HSE run on TiSnPtS6 (P3m1), using the NbSnPtS6 cell parameters finished: calculated band gap = 1.05 eV
HSE run on scheelite-type LuVO4 (I41/a) finished: formation energy = -3.10 eV per atom
MACE-MPA-0 (machine-learned potential) run on ordered Mg0.2Cd0.8O (I4/m), +2% strain applied along the [100] axis finished: volume = 12.9 Å³ per atom
PET-OMat-S (machine-learned potential) run on NbWCoCu (Pmm2) (remark: without LO-TO splitting) finished: highest zone-center phonon = 256 cm⁻¹
LDA run on 21H-SiC, (0001) in-plane biaxial strain of -1.5% finished: calculated band gap = 1.50 eV; vs measured: unstrained SiC (hexagonal, c = 1.5117 nm, P63mc): band gap = 2.86 eV (300 K)
PBEsol+DMFT run on Fe2PtPd3Rh2 (Pmmm) finished: largest lasting moment of a d shell in the paramagnet = 2.883 μB, largest instantaneous moment of a d shell = 3.029 μB
r²SCAN run on BaRuN3 (C2/m) finished: shortest distance from Ru to another atom = 1.848 Å
SevenNet-0 (machine-learned potential) run on BaCu4Se3 (Cmcm), (100) in-plane biaxial strain of -1.5% finished: energy relative to the unstrained cell = 2.130 meV/atom, mean in-plane stress, positive in tension = -1.133 GPa